Cd₂Hg₂SeS₂Te (Pm, #6) (+1% [010] uniaxial strain) was studied in DFT-HSE06, where its theoretical band gap Eg equals 0.36 eV.
Sn₃SeS₅ (R3, #146) (-2.25% [112̄0] uniaxial strain) was studied in HSE06+D3(BJ), where its theoretical band gap Eg equals 1.85 eV.
Within DFT-HSE06, K₂Rb₂SeSO₆ (P3m1, #156) is found to have a theoretical band gap Eg of 5.68 eV.
Ca₂PbWO₆ (C2/m, #12) was studied in HSEsol, where its theoretical band gap Eg equals 2.54 eV.
Within DFT-PBEsol, Ca₂HgZnS₄ (R3m, #160) is found to have a theoretical band gap Eg of 1.01 eV.
Within DFT-HSE06, LT-TiPtGe (+0.75% [110] uniaxial strain) is found to have a theoretical band gap Eg of 1.60 eV.
ordered Zn₀.₅Cd₀.₅S (P4/mmm, #123) was studied in MN15-L, where its theoretical band gap Eg equals 0.30 eV.
Within LAK, Ba₄As (Pm3̄m, #221) is found to have a theoretical band gap Eg of 0.00 eV.
K₂PtS₂ (Cmc2₁, #36) was studied in AM05, where its theoretical band gap Eg equals 1.21 eV.
Within DFT (LDA), ordered Rb₂Se₀.₅Te₀.₅ (R3̄m, #166) ((112̄0) in-plane biaxial strain of -1.2%) is found to have a theoretical band gap Eg of 1.54 eV.
AgCOBr (Pmn21) was studied in r2SCAN+D3(BJ)+SOC, where its theoretical band gap Eg equals 2.83 eV.
ZnCd4SSe4 (Imm2) was studied in DFT-HSE06, where its theoretical band gap Eg equals 1.66 eV.
As measured, unstrained Sr4Ta2O9 (cubic) has a band gap of 4.81 eV (powder). Within r2SCANh+SOC, Sr4Ta2O9 (P63/m) (on the lattice of Ca4Ta2O9) is found to have a theoretical band gap Eg of 5.86 eV.
In the lab, ZnO (phase not stated) shows a band gap of 3.4 eV (intrinsic, undoped). Within GW (G0W0 from HSE06), ZnO (P3m1, #156) ((0001) in-plane biaxial strain of +2.4%) is found to have a theoretical band gap Eg of 2.86 eV.
TiRuC (Pmn2₁, #31) was studied in DFT-HSE06, where its theoretical band gap Eg equals 0.00 eV.
Within TASK, TlCdFBr2 (P21/m) (+1% biaxial strain in the (001) plane, other dimensions held) is found to have a theoretical band gap Eg of 4.90 eV.